oxygen interstitial close to the amorphous Al2O3/amorphous In3GaZn2O8 interface, 0.3 Å into the amorphous Al2O3 from interface 1, bonded to 3 Al at charge 0, bonded to 3 Al + 1 In at charge -2 by TASK (remark: one site in one model; a metastable level in HSE06; the defect moves or rebonds away from this site; its depth differs with its charge; the same calculation in HSE06 missed its lab check) -> 0/-1 CTL referenced to the VBM of amorphous In3GaZn2O8 0.78 eV, -1/-2 CTL referenced to the VBM of amorphous In3GaZn2O8 0.40 eV